First-principles data

[r²SCAN+U+rVV10 shifted to the HSE06 gap] CdCl2-type CoCl2: ordinary refractive index at 589 nm = 1.94, index of refraction along c at a wavelength of 589 nm = 1.87; vs observed: refractive index = 1.51 (at 630 nm)
[r²SCAN+rVV10 shifted to the HSE06 gap] CaMg2I6 in C2/m: index of refraction at 33° to the a-axis for a wavelength of 589 nm = 2.05, n (E ∥ b, λ = 589 nm) = 2.09, index of refraction at 589 nm for light polarized 48° from the c-axis = 2.09
[r²SCAN+U shifted to the HSE06 gap] Tl2MnCrF6 in I4/mmm: ordinary refractive index at 589 nm = 1.83, index of refraction along c at a wavelength of 589 nm = 1.82
[r²SCAN+rVV10 shifted to the HSE06 gap] Tl2NpPu2S6 in C2/m: refractive index at 589 nm for light polarized nearly perpendicular to the ab plane = 2.49, n (E ∥ b, λ = 589 nm) = 3.75, index of refraction at 4° to the a-axis for a wavelength of 589 nm = 3.53
[r²SCAN+rVV10 shifted to the HSE06 gap] SbCNS3F6 in P-1: index of refraction at 29° to the a-axis for a wavelength of 589 nm = 1.09, refractive index n at 17° from [010] (λ = 589 nm) = 1.86, index of refraction at 589 nm for light polarized 19° from the c-axis = 2.08
[r²SCAN shifted to the HSE06 gap] AgCd2PuO6 in R3: ordinary refractive index at 589 nm = 3.59, index of refraction along c at a wavelength of 589 nm = 3.87
[r²SCAN shifted to the HSE06 gap] Nb9O21(PO4) in C2: n (E ∥ b, λ = 589 nm) = 2.20, index of refraction at 6° to the a-axis for a wavelength of 589 nm = 2.23, refractive index at 589 nm for light polarized nearly perpendicular to the ab plane = 2.23
[r²SCAN shifted to the HSE06 gap] spinel Cu2GeO4: ordinary refractive index at 589 nm = 2.20, index of refraction along c at a wavelength of 589 nm = 1.88
[r²SCAN shifted to the HSE06 gap] NaLi2NpO4 in Cm: n (E ∥ b, λ = 589 nm) = 1.89, index of refraction along c at a wavelength of 589 nm = 1.89, refractive index n at 589 nm for polarisation normal to (100) = 2.01
[r²SCAN+rVV10 shifted to the HSE06 gap] C9H13N5O6 in P-1: index of refraction at 24° to the a-axis for a wavelength of 589 nm = 1.54, refractive index n at 20° from [010] (λ = 589 nm) = 1.94, index of refraction at 589 nm for light polarized 33° from the c-axis = 2.29
[r²SCAN+rVV10 shifted to the HSE06 gap] AcHI2 in R3m: ordinary refractive index at 589 nm = 2.23, index of refraction along c at a wavelength of 589 nm = 2.22
[r²SCAN+rVV10 shifted to the HSE06 gap] C14H12CuN6NiO2 in C2/c: index of refraction at 589 nm for light polarized 27° from the c-axis = 1.53, n (E ∥ b, λ = 589 nm) = 1.89, index of refraction at 47° to the a-axis for a wavelength of 589 nm = 1.90